Calculated properties

At the r²SCAN level, an O atom (bonded to 2 In and 2 Zn at 1.92 to 2.58 Å) in indium zinc oxide (amorphous, 1 In per 2 Zn) (undefected host, quenched structure no. 4) (remark: such values missed their lab check; a learned potential made the glass) shows a ¹⁷O quadrupolar coupling constant C_Q of 3.14 MHz and an electric-field-gradient (EFG) asymmetry η of 0.54.
According to r²SCAN, an O atom (bonded to 4 In at 2.10 to 2.42 Å) in indium zinc oxide (amorphous, 5 In per 1 Zn) (undefected host, quenched structure no. 5) (remark: such values missed their lab check; a learned potential made the glass) has a ¹⁷O quadrupolar coupling constant C_Q of 2.48 MHz and an electric-field-gradient (EFG) asymmetry η of 0.56.
At the HSE06 on r²SCAN geometries level, an O atom (bonded to 4 In; to 3 In without the defect; 3.96 Å from the defect) at interstitial H (charge +1; as a hydroxyl; nearest metals Ga at 2.4 Å, Zn at 2.5 Å, Ga at 3.2 Å, Ga at 3.3 Å and In at 3.4 Å) in non-crystalline InGaZnO4 formed by cooling at 270 kelvin per picosecond (remark: such values missed their lab check; a learned potential made the glass) shows a ¹⁷O quadrupolar coupling constant C_Q of 3.78 MHz.
According to LAK on r²SCAN geometries, an O atom (bonded to 1 Ga and 2 Zn; to 2 Ga and 2 Zn without the defect; 2.16 Å from the defect) at an O vacancy holding one H (charge +1; as H on metal; the missing O was bonded to 2 Ga and 2 Zn; nearest metals Ga at 2.2 Å, Zn at 2.4 Å, Ga at 2.4 Å, Zn at 2.6 Å and Ga at 3.5 Å) in gallium zinc oxide (amorphous, 2 Ga per 1 Zn) (remark: such values missed their lab check; a learned potential made the glass) has a ¹⁷O quadrupolar coupling constant C_Q of -4.03 MHz.
According to r²SCAN, an O atom (bonded to 2 In and 2 Zn; 3.18 Å from the defect) at an O vacancy (charge 0; the missing O was bonded to 1 In, 1 Ga and 1 Zn; nearest metals Ga at 1.4 Å, Zn at 1.6 Å, In at 2.1 Å, Zn at 3.3 Å and Zn at 3.4 Å) in amorphous In-Ga-Zn oxide (In:Ga:Zn = 5:1:3) (remark: such values missed their lab check; a learned potential made the glass) has a ¹⁷O quadrupolar coupling constant C_Q of 3.13 MHz and an electric-field-gradient (EFG) asymmetry η of 0.41.
According to r²SCAN, an O atom (bonded to 3 In; 2.76 Å from the defect) at interstitial H (charge -1; as a hydroxyl; nearest metals Ga at 2.3 Å, In at 2.6 Å, In at 2.7 Å, Ga at 2.7 Å and Ga at 2.7 Å) in indium gallium oxide (amorphous, 1 In per 1 Ga) (remark: such values missed their lab check; a learned potential made the glass; metals trap two of the electrons, and in HSE06 such forms are almost never as stable as charge +1; includes a lasting rearrangement of the glass) has a ¹⁷O quadrupolar coupling constant C_Q of 5.74 MHz and an electric-field-gradient (EFG) asymmetry η of 0.29.
At the LAK on r²SCAN geometries level, an O atom (bonded to 3 Ga; 4.00 Å from the defect) at an O vacancy holding one H (charge +1; as H on metal; the missing O was bonded to 4 Ga; nearest metals Ga at 1.9 Å, Ga at 2.2 Å, Ga at 2.3 Å, Ga at 2.5 Å and Ga at 3.3 Å) in amorphous In-Ga oxide (In:Ga = 1:5) (remark: such values missed their lab check; a learned potential made the glass) shows a ¹⁷O quadrupolar coupling constant C_Q of 2.52 MHz.
At the HSE06 on r²SCAN geometries level, an O atom (bonded to 1 Ga and 2 Zn; 3.43 Å from the defect) at interstitial H (charge -1; as H on metal; nearest metals Zn at 1.7 Å, Zn at 1.7 Å, Zn at 3.1 Å, Zn at 3.1 Å and Zn at 3.3 Å) in In-Ga-Zn oxide (amorphous, 1:3:6 metal atomic ratio) (remark: such values missed their lab check; a learned potential made the glass; usually not the lowest form at this charge) shows a ¹⁷O quadrupolar coupling constant C_Q of 5.17 MHz.